Calculations on BaPtSb (space group P-6m2) (cell and coordinates from the r²SCAN meta-GGA) with LAK + Boltzmann transport with a constant mean free path (remark: the same calculation in r2SCAN missed its lab check; without dispersion, so weakly bound layers or chains may lie too far apart; so anisotropic that a polycrystal's value can lie far from the mean) yield an initial slope dρ_H/dB of the ordinary Hall resistivity for B ∥ a at 295 K (negative if electron-like) of 7.21 ×10⁻¹⁰ m³/C, a normal Hall coefficient at 295 K in a weak magnetic field parallel to c (negative for n-type conduction) of 5.64 ×10⁻¹⁰ m³/C and a directional mean of the ordinary Hall coefficient for ωcτ ≪ 1 at 295 K (RH < 0 for electrons) of 6.69 ×10⁻¹⁰ m³/C.

Calculations on Al-Nb co-doped m-HfO₂ (P21/c), 3.12 cat% Al and 3.12 cat% Nb (no applied stress, one SQS realization with cell contents Hf₃₀AlNbO₆₄) with GGA-PBEsol (remark: not checked against measurements) yield a one third of the trace of the optical dielectric tensor of 4.99.

Calculations on an In atom (neighbours O at 2.14, 2.14, 2.15 and 2.16 Å; nearest metal In at 3.15 Å; 1.99 Å from the defect) with the most spin in its sphere at an O vacancy (charge +1; the missing O was bonded to 4 In; nearest metals In at 2.0 Å, In at 2.3 Å, In at 2.4 Å, In at 2.6 Å and In at 3.7 Å) in amorphous oxide with a metal composition of In:Ga:Zn = 5:1:3 with LAK on r2SCAN geometries (remark: not checked against measurements; a learned potential made the glass; it may ionize in a larger cell; the isotropic part lacks core polarization; this form is never the stable one in HSE06) yield a ¹¹⁵In isotropic hyperfine coupling constant of 3591 MHz, an A_min(¹¹⁵In) (hyperfine principal value of smallest magnitude) of 3490 MHz, a ¹¹⁵In hyperfine interaction along the principal axis of second-strongest coupling of 3493 MHz and a ¹¹⁵In hyperfine interaction along the principal axis of strongest coupling of 3792 MHz.

Calculations on a Ga atom (bonded to 5 O; 3.87 Å from the defect) at interstitial H (charge +1; as a hydroxyl; nearest metals Zn at 2.4 Å, Zn at 2.5 Å, Ga at 2.6 Å, Zn at 2.7 Å and In at 2.7 Å) in amorphous In-Ga-Zn oxide (In:Ga:Zn = 1:3:2) with r²SCAN (remark: not checked against measurements; a learned potential made the glass; without the cell's charged background, about 0.2 eV higher per unit of positive charge; with the core hole its sign may differ) yield an initial-state ΔBE(Ga 1s) vs. the Ga mean in the defect-free film of 0.44 eV and a ΔEB(Ga 1s, initial state) with respect to the same site in the defect-free cell of 0.25 eV.

With ωB97M-V//ωB97X-D3(BJ), we obtain for gaseous Mn(CO)4⁺ (quintet, cation of: tetracarbonylmanganese) (remark: a ground state's spin is unsure) a quintet-to-triplet electronic energy change of 0.19 eV.

With HSE, we obtain for Cuᵢ in alpha-quartz silica (each chemical potential set to the energy per atom of the pure element) (remark: a lower state may be missing; not checked against measurements) an energy of defect formation with the Fermi level at the gap centre of 2.02 eV, an energetically most favorable charge state, Fermi level halfway between VBM and CBM of 1 e, an E_f(q = +2, EF = E_VBM) of -3.35 eV, an E_f(q = +1, EF = E_VBM) of -1.89 eV and an E_f(q = -1, EF = E_VBM) of 10.43 eV.

With RPBE//rev-vdW-DF2, we obtain for the (001) face of RhSi (rhodium silicide) (space group Pnma) (outer planes as cut: Si/Rh/Rh/Si at depths of 0.0/0.9/1.5/2.5 Å, axes: 5.6 × 3.1 × 6.4 Å) (remark: not checked against measurements) a surface energy of 1.90 J/m2.

Calculations on the reaction [I]* + HfCp(NMe2)3 → NMe2* + [I]Hf(C5H5)(NMe2)2 (HfCp(NMe2)3 = (cyclopentadienyl)tris(dimethylamido)hafnium) at a full inhibitor layer of iodoethane (bound by EtI → C2H5* + I*; 1.7 per nm²), less one molecule per cell, on a-HfO₂ (6.7 OH/nm²) (1.19 nm² slab cell, gas phase at 10 Pa) with transition-state theory on r2SCAN+rVV10 (remark: not checked against measurements; in the adsorbed product the ligand only bridges to the surface; one patch of a glass that a learned potential made; other bonds change too; with estimated vibrations) yield a log10(r_net / s⁻¹) per site at 150 °C, competing reactions neglected of -8.2, a log10(r_net / s⁻¹) per site at 250 °C, competing reactions neglected of -7.1 and a log10(r_net / s⁻¹) per site at 350 °C, competing reactions neglected of -6.5.

Calculations on Bᵢ in TaC (tantalum carbide) (space group Fm-3m) (most favorable position, B surrounded by 3 C and 1 Ta atoms) with r²SCAN (remark: rough, from a coarse k-mesh) yield a V_rel of 7.3 Å^3.

Calculations on C in place of one Ni atom 0.2 Å below the Al/Ni-terminated NiAl(110) surface (C relaxes off the site) with rev-vdW-DF2 yield a C height above the topmost atoms of the clean surface of 0.11 angstrom, an off-site relaxation distance of carbon of 1.36 angstrom, a r(C–nearest Ni) of 1.87 angstrom, a r(C–nearest Al) of 2.00 angstrom, a Bader effective charge of C of -1.97 e and a largest atomic displacement in the host lattice of 0.30 angstrom.

Calculations on the gas-phase ligand exchange Pt(MeCp)(CH3)3 + SiH2Cl2 → Pt(MeCp)(CH3)2Cl + SiH2ClCH3 with r2SCAN-D4//ωB97X-D3(BJ) (remark: not checked against measurements; part of the path wasn't followed, so the barrier may be higher) yield an enthalpy of the singlet transition state relative to the separated reactants at 298 K of 153.3 kJ/mol.

With DD-RSH-CAM, we obtain for As on Ca's site in CaF2 (space group Fm-3m) (remark: the host's gap may be too wide) a transition level (3−/4−) above Ev of 10.74 eV and a transition level (3−/4−) below Ec of 2.60 eV.